Computed values

1. C1 Ti3 Zn1 (#166): hybrid DFT (HSE06) theoretical band gap Eg 0.0 eV
2. SrI2 (Pbca), (010) surface, 22.7 Å film: PBEsol+D3(BJ) (remark: doubtful: it includes the strain energy of another functional's geometry) γ_surf 0.4 J m-2
3. Se2 Y3 (#166), (11-20) surface, t_film = 7.8 Å: DFT (r2SCAN) workfunction 2.9 eV
4. CdZn4O5 (I-4), (100) surface, 11.0 Å film: HSE03 theoretical smallest direct gap 1.931 eV
5. D019 WIr3, substitutional zirconium impurity at the tungsten site (Zr(W)), 1 of 6 replaced: BLYP density of electronic states g(E) within roughly 0.4 eV on either side of the Fermi level 0.523 states/eV per atom
6. γ-InSe: HSE06+D3(BJ) theoretical max. energy gap near EF 1.134 eV, theoretical E_LUMO − E_HOMO 1.134 eV [expt.: band gap 1.29 eV (γ)]
7. Fe2 Mn1 Ni1 (#99), (110) surface, t_film = 3.4 Å: HISS workfunction 4.1 eV
8. Cu5 Ti1 (#216): DFT (r2SCAN) density of electronic states g(E) within roughly 0.4 eV on either side of the Fermi level 0.563 states/eV per atom
9. ordered Mg0.5Zn0.5Ni2 (#216), substitutional silver impurity at the zinc site (Ag(Zn)), 1 of 4 replaced: SCAN density of electronic states g(E) within roughly 0.4 eV on either side of the Fermi level 0.900 states/eV per atom
10. Zn2SiO4-II: DD-PBE0 theoretical max. energy gap near EF 6.069 eV, theoretical E_LUMO − E_HOMO 6.069 eV [expt.: Zn2SiO4 (willemite, R-3): band gap 5.4 eV]
11. Hf1 N4 Nb2 Zr1 (#156), neutral hafnium vacancy (V(Hf)), 32-site supercell: HSE12s density of electronic states g(E) within roughly 0.4 eV on either side of the Fermi level 0.251 states/eV per atom
12. Co3 V1 (#221), substitutional titanium impurity at the vanadium site (Ti(V)), 1 of 8 replaced: vdW-DF-C09 density of electronic states g(E) within roughly 0.4 eV on either side of the Fermi level 1.068 states/eV per atom